First-principles data

## FeCoAgPb (space group F4̄3m, No. 216)
PET-OMat-S (machine-learned potential) results
elastic constant C11: 88.55 GPa
elastic constant C12: 95.60 GPa
elastic constant C44: -69.31 GPa

## Pb₂ZrTiO₆ (space group Fm3̄m, No. 225)
PBEsol results
remark: doubtful: the cell is unstable against strain in DFT
elastic constant C11: 321.2 GPa
elastic constant C12: 109.7 GPa
elastic constant C44: -8.81 GPa

## PtTi (space group Pm-3m), on the lattice of NiTi
PET-OMat-S (machine-learned potential) results
elastic constant C11: 300.0 GPa
elastic constant C12: 383.3 GPa
elastic constant C44: 101.1 GPa

## Ba2BiTaO6 (space group R-3)
PBEsol results
remark: doubtful: the cell is unstable against strain in DFT
elastic constant C11: 20.05 GPa
elastic constant C12: 309.1 GPa
elastic constant C13: 94.18 GPa
elastic constant C33: 183.3 GPa
elastic constant C44: -215.9 GPa

## ReMnPt4Ga2 (space group R-3m)
PET-OMat-S (machine-learned potential) results
elastic constant C11: 235.9 GPa
elastic constant C12: 188.2 GPa
elastic constant C13: 136.8 GPa
elastic constant C33: 195.1 GPa
elastic constant C44: 8.67 GPa

## ZrSnS₄ (space group P4̄m2, No. 115)
PET-MAD-S 1.6 (machine-learned potential) results
elastic constant C11: 73.60 GPa
elastic constant C12: 133.0 GPa
elastic constant C13: 42.08 GPa
elastic constant C33: 73.30 GPa
elastic constant C44: -27.63 GPa

## RuNi (space group Pm3̄m, No. 221)
PET-OMat-S (machine-learned potential) results
remark: doubtful: the cell is unstable against strain in DFT
elastic constant C11: 239.5 GPa
elastic constant C12: 266.1 GPa
elastic constant C44: 178.6 GPa

## PbSnS₂ (space group P4mm, No. 99)
rev-vdW-DF2 results
remark: doubtful: the cell is unstable against strain in DFT
elastic constant C11: 31.27 GPa
elastic constant C12: 73.85 GPa
elastic constant C13: 19.25 GPa
elastic constant C33: 30.89 GPa
elastic constant C44: 6.38 GPa